DFT results

Calculations on an isolated neutral Be–In atom pair (lowest electronic state obtained, classical binary collision, repulsive part of the potential only, energy in the centre-of-mass frame) with scalar-relativistic CCSD(T) (remark: not checked against measurements) yield a σ<sub>MT</sub>(E = 100 eV) of 2.42 Å², a σ<sub>MT</sub>(E = 300 eV) of 1.33 Å², a σ<sub>MT</sub>(E = 1000 eV) of 0.579 Å² and a σ<sub>MT</sub>(E = 3000 eV) of 0.241 Å². Calculations on an isolated pair of neutral S and Re atoms (lowest electronic state found, classical scattering by the repulsive part of the potential, by centre-of-mass energy) with scalar-relativistic r2SCAN (remark: not checked against measurements) yield a σ<sub>MT</sub>(E = 100 eV) of 4.00 Å², a σ<sub>MT</sub>(E = 300 eV) of 2.52 Å², a σ<sub>MT</sub>(E = 1000 eV) of 1.34 Å² and a σ<sub>MT</sub>(E = 3000 eV) of 0.690 Å². Calculations on an isolated neutral Cr–Lu atom pair (lowest electronic state obtained, classical binary collision, repulsive part of the potential only, energy in the centre-of-mass frame) with scalar-relativistic MP2 (remark: not checked against measurements; less sure, as one determinant describes the pair poorly; far from CCSD(T), as second order isn't enough) yield a σ<sub>MT</sub>(E = 100 eV) of 3.72 Å², a σ<sub>MT</sub>(E = 300 eV) of 2.48 Å², a σ<sub>MT</sub>(E = 1000 eV) of 1.46 Å² and a σ<sub>MT</sub>(E = 3000 eV) of 0.798 Å². With scalar-relativistic CCSD(T), we obtain for an isolated neutral H–Ni atom pair (lowest electronic state obtained, classical binary collision, repulsive part of the potential only, energy in the centre-of-mass frame) (remark: not checked against measurements; less sure, as one determinant describes the pair poorly) a σ<sub>MT</sub>(E = 100 eV) of 0.713 Å², a σ<sub>MT</sub>(E = 300 eV) of 0.341 Å², a σ<sub>MT</sub>(E = 1000 eV) of 0.123 Å² and a σ<sub>MT</sub>(E = 3000 eV) of 0.0368 Å². With scalar-relativistic r2SCAN, we obtain for an isolated neutral Cu–Mo atom pair (lowest electronic state obtained, classical binary collision, repulsive part of the potential only, energy in the centre-of-mass frame) (remark: not checked against measurements) a σ<sub>MT</sub>(E = 100 eV) of 3.90 Å², a σ<sub>MT</sub>(E = 300 eV) of 2.45 Å², a σ<sub>MT</sub>(E = 1000 eV) of 1.38 Å² and a σ<sub>MT</sub>(E = 3000 eV) of 0.750 Å². Calculations on an isolated neutral Si–Zn atom pair (lowest electronic state obtained, classical binary collision, repulsive part of the potential only, energy in the centre-of-mass frame) with scalar-relativistic LDA (remark: not checked against measurements) yield a σ<sub>MT</sub>(E = 100 eV) of 2.96 Å², a σ<sub>MT</sub>(E = 300 eV) of 1.77 Å², a σ<sub>MT</sub>(E = 1000 eV) of 0.895 Å² and a σ<sub>MT</sub>(E = 3000 eV) of 0.416 Å². Calculations on an isolated pair of neutral P and Pb atoms (lowest electronic state found, classical scattering by the repulsive part of the potential, by centre-of-mass energy) with scalar-relativistic r2SCAN (remark: not checked against measurements) yield a σ<sub>MT</sub>(E = 100 eV) of 4.35 Å², a σ<sub>MT</sub>(E = 300 eV) of 2.68 Å², a σ<sub>MT</sub>(E = 1000 eV) of 1.44 Å² and a σ<sub>MT</sub>(E = 3000 eV) of 0.726 Å². With scalar-relativistic ωB97M-V, we obtain for an isolated pair of neutral C and Ca atoms (lowest electronic state found, classical scattering by the repulsive part of the potential, by centre-of-mass energy) (remark: not checked against measurements) a σ<sub>MT</sub>(E = 100 eV) of 1.97 Å², a σ<sub>MT</sub>(E = 300 eV) of 1.11 Å², a σ<sub>MT</sub>(E = 1000 eV) of 0.462 Å² and a σ<sub>MT</sub>(E = 3000 eV) of 0.180 Å². With scalar-relativistic MP2, we obtain for an isolated neutral In–Sn atom pair (lowest electronic state obtained, classical binary collision, repulsive part of the potential only, energy in the centre-of-mass frame) (remark: not checked against measurements; less sure, as one determinant describes the pair poorly) a σ<sub>MT</sub>(E = 300 eV) of 3.58 Å². Calculations on an isolated pair of neutral Y and Au atoms (lowest electronic state found, classical scattering by the repulsive part of the potential, by centre-of-mass energy) with scalar-relativistic r2SCAN (remark: not checked against measurements) yield a σ<sub>MT</sub>(E = 100 eV) of 5.14 Å², a σ<sub>MT</sub>(E = 300 eV) of 3.38 Å², a σ<sub>MT</sub>(E = 1000 eV) of 1.98 Å² and a σ<sub>MT</sub>(E = 3000 eV) of 1.09 Å². With scalar-relativistic r2SCAN, we obtain for an isolated pair of neutral Mn and La atoms (lowest electronic state found, classical scattering by the repulsive part of the potential, by centre-of-mass energy) (remark: not checked against measurements) a σ<sub>MT</sub>(E = 100 eV) of 4.03 Å², a σ<sub>MT</sub>(E = 300 eV) of 2.65 Å², a σ<sub>MT</sub>(E = 1000 eV) of 1.49 Å² and a σ<sub>MT</sub>(E = 3000 eV) of 0.793 Å². Calculations on an isolated pair of neutral S and Cl atoms (lowest electronic state found, classical scattering by the repulsive part of the potential, by centre-of-mass energy) with scalar-relativistic ωB97M-V (remark: not checked against measurements) yield a σ<sub>MT</sub>(E = 100 eV) of 3.26 Å², a σ<sub>MT</sub>(E = 300 eV) of 1.85 Å², a σ<sub>MT</sub>(E = 1000 eV) of 0.800 Å² and a σ<sub>MT</sub>(E = 3000 eV) of 0.342 Å². With scalar-relativistic CCSD(T), we obtain for an isolated neutral C–Te atom pair (lowest electronic state obtained, classical binary collision, repulsive part of the potential only, energy in the centre-of-mass frame) (remark: not checked against measurements) a σ<sub>MT</sub>(E = 100 eV) of 2.99 Å², a σ<sub>MT</sub>(E = 300 eV) of 1.68 Å², a σ<sub>MT</sub>(E = 1000 eV) of 0.792 Å² and a σ<sub>MT</sub>(E = 3000 eV) of 0.341 Å². Calculations on an isolated neutral Sr–Ag atom pair (lowest electronic state obtained, classical binary collision, repulsive part of the potential only, energy in the centre-of-mass frame) with scalar-relativistic LDA (remark: not checked against measurements) yield a σ<sub>MT</sub>(E = 100 eV) of 4.78 Å², a σ<sub>MT</sub>(E = 300 eV) of 3.07 Å², a σ<sub>MT</sub>(E = 1000 eV) of 1.76 Å² and a σ<sub>MT</sub>(E = 3000 eV) of 0.924 Å².